First-principles data

crystal & space group & system & theory & remark & result \\
\hline
V$_{2}$ScB$_{6}$ & P6$_{3}$/mmc & - & OFR2 & - & density of states within about 0.4 eV of the Fermi level 0.314 states/eV per atom; energy relative to the P6/mmm order with 50% unlike pairs -4.016 meV/atom \\
VCo3 & P63/mmc & +1.5% biaxial strain in the (0001) plane & HISS & - & density of states within about 0.4 eV of the Fermi level 0.280 states/eV per atom \\
Sb$_{3}$AsS$_{3}$ & R$\bar{3}$m & under biaxial strain of +0.75% in the (0001) plane & rev-vdW-DF2 & - & density of states within about 0.4 eV of the Fermi level 0.120 states/eV per atom; energy relative to the unstrained cell 0.773 meV/atom; mean in-plane stress, positive in tension 0.676 GPa \\
TiCrB4 & P6/mmm & on the lattice of MnCrB4 & HSEsol & - & density of states within about 0.4 eV of the Fermi level 0.248 states/eV per atom \\
GaB$_{5}$N$_{3}$As$_{3}$ & Cm & - & r²SCAN & - & density of states within about 0.4 eV of the Fermi level 0.098 states/eV per atom \\
NiCoCl$_{6}$ & R$\bar{3}$m & - & rev-vdW-DF2 & doubtful: the average over energy may be far from the value at the Fermi level itself, and can even change the other way & density of states within about 0.4 eV of the Fermi level 0.548 states/eV per atom \\
NiV$_{6}$P & P$\bar{3}$ & - & HSE & - & density of states within about 0.4 eV of the Fermi level 0.720 states/eV per atom \\
NiVSi & Pnma & -3% (010) biaxial strain, out-of-plane dimension fixed & r²SCAN & - & density of states within about 0.4 eV of the Fermi level 0.705 states/eV per atom; mean in-plane stress, positive in tension -16.07 GPa \\
In$_{2}$Pu & Cmmm & +2.25% (100) biaxial strain, out-of-plane dimension fixed & r²SCAN & not the ground state; doubtful: it relaxed to a cell whose proportions differ from the given one's by over 8% & density of states within about 0.4 eV of the Fermi level 1.296 states/eV per atom; largest spin moment on one atom 5.364 μB; energy relative to the unstrained cell 9.667 meV/atom; mean in-plane stress, positive in tension 2.558 GPa \\
NbMoCo10 & R-3 & - & r²SCAN & - & density of states within about 0.4 eV of the Fermi level 0.973 states/eV per atom; spin polarisation near the Fermi level -49.46 %; largest spin moment on one atom 1.561 μB \\
Ti$_{2}$NbSi$_{3}$C$_{6}$ & P3m1 & - & r²SCAN+rVV10 & - & density of states within about 0.4 eV of the Fermi level 0.246 states/eV per atom \\
Ga$_{3}$PdSr$_{2}$ & Fmmm & - & r²SCAN & - & density of states within about 0.4 eV of the Fermi level 0.594 states/eV per atom; energy relative to the P-6m2 structure 27.50 meV/atom \\